DFT results

According to r2SCAN+rVV10, the reaction RuCpEt(CO)2 → RuC7H5O2* + C2H5* (RuCpEt(CO)2 = dicarbonyl(cyclopentadienyl)(ethyl)ruthenium) on non-crystalline RuO2 skin on Ru(0001) carrying 3.8 OH groups per nm² (native oxide of ruthenium, modelled) (A = 1.57 nm² per cell) (remark: one patch of a glass that a learned potential made) has an atoms-in-molecules (AIM) charge of the reacting O atom at the transition state of -0.98 e, an atoms-in-molecules (AIM) charge of the reacting Ru atom at the transition state of 0.80 e and an atoms-in-molecules (AIM) charge of the reacting C atom at the transition state of 0.00 e.

At the transition-state theory on r2SCAN+rVV10 level, the reaction O-H* + Hf(NMe2)4 → O-Hf(NMe2)3* + HNMe2 (Hf(NMe2)4 = tetrakis(dimethylamido)hafnium) at a full inhibitor layer of imidazole (bound by imidazole + OH* → C3H3N2* + H2O; 3.3 per nm²), less one molecule per cell, on a-HfO2 slab with 6.7 surface OH per nm² (1.19 nm² supercell, gas pressure 10 Pa) (remark: not checked against measurements; from a constrained structure, not a true saddle; one patch of a glass that a learned potential made; with estimated vibrations) shows a base-10 logarithm of the Arrhenius A factor for reaction from the adsorbed precursor state in s⁻¹ at 250 °C of 9.9 and a log10 of the first-order rate constant for reaction of the adsorbed species, in s⁻¹, at 250 °C of 9.5.